compound, space group, system, functional, bulk elastic modulus [GPa]
LaNi2As2, P4/nmm, -, r2SCAN, 124
Fe14CoAl, Cmmm, -, r2SCAN, 173
NiAlTeO6, P1, -, r2SCAN+U, 125
Ca4Bi2O, I4/mmm, -, r2SCAN+rVV10, 51
Mg3Si9B36C, R3m, -, r2SCAN, 168
cubic double perovskite Sr2MgMoO6, -, nonmagnetic calculation, r2SCAN, 145
Ba3Nb2O7, I4/mmm, -, r2SCAN, 142
kyawthuite (BiSbO4), C2/c, -, r2SCAN, 99
MgCdSn2As4, I-4, -, r2SCAN+rVV10, 56
GeSi3, P-4m2, -, r2SCAN, 91
CeNi5, P6/mmm, -, r2SCAN, 162
PbPr2Si2Se8, Cc, -, r2SCAN, 38
Mg4Rh3Ag, R-3m, -, r2SCAN, 113
MgMnTe2, I-42d, -, r2SCAN, 39
LiYRuH6, F-43m, -, r2SCAN, 74
LuGa(BO3)2, R-3, -, r2SCAN, 185
Na2BSO4F3, P-1, -, r2SCAN, 30
CsSnSeS2, P-1, -, r2SCAN+rVV10, 19
Ba4SbAsO, I4mm, -, r2SCAN+rVV10, 39
SrAlH5, Pbcm, -, r2SCAN, 45
V5Se8, C2/m, -, r2SCAN, 64
LiPtBi, F-43m, -, r2SCAN, 78
Th4CS3, Cmmm, -, r2SCAN, 123
H2S5, C2/c, -, r2SCAN+D4, 8